Computed values

a free-standing (111) film of 3 cation layers cut from polar orthorhombic (Pca21) ZrO2, polar axis c, bare by LDA on r²SCAN+rVV10 geometries (remark: not checked against measurements; includes the effect of the field from its faces' net charge) -> slab energy in excess of the bulk crystal divided by the total area of both surfaces 1.461 J/m^2, E_rel (reference: bulk monoclinic P21/c) 735.6 meV per cation
free-standing (001) slab of polar orthorhombic (Pca21) Hf₀.₅Zr₀.₅O₂ with 6 cation layers, polar axis c, Hf and Zr in alternate planes, with 2 × (OH⁻ added on the positive face and H⁺ added on the negative face) per 26 Å² cell, faces named by its polarization as cut by PBEsol on r²SCAN+rVV10 geometries (remark: not checked against measurements; the film left that phase as it relaxed, and what it became depends on the search) -> slab energy in excess of the bulk crystal and free H₂O at 0 K, divided by the total area of both surfaces 0.213 J/m^2, energy with respect to the bulk monoclinic (P21/c) phase and isolated H₂O at 0 K 114.3 meV per cation
a free-standing (111) film of 5 cation layers cut from polar orthorhombic (Pca21) HfO2, polar axis c, with 1 × (O replaced by 2 F) on each face per 45 Å² cell by one-shot HSE06 on r²SCAN+rVV10 orbitals and geometries (remark: not checked against measurements; includes the effect of the field from its faces' net charge) -> slab excess energy over the bulk crystal and isolated HF and H₂O at 0 K, divided by the combined area of both faces 0.550 J/m^2, relative energy (references: monoclinic P21/c bulk, free HF and free H₂O, 0 K) 225.9 meV per cation, reaction energy relative to the bare film per O replaced by 2 F, consuming HF and releasing H₂O (negative if favorable) -2.263 eV
wurtzite AlN (0001) slab model (space group P63mc, 6 cation layers, no substrate), 2×2 cell (33 Å²), adsorbed ion pairs at 2 per cell, Cl⁻ on the positive face, H⁺ on the negative face by HSE06 on r²SCAN+rVV10 geometries (remark: not checked against measurements; includes the effect of the field from its faces' net charge) -> slab energy in excess of the bulk crystal and free HCl at 0 K, divided by the total area of both surfaces 0.893 J/m^2, energy relative to bulk wurtzite (P63mc) and isolated HCl at 0 K 154.7 meV per cation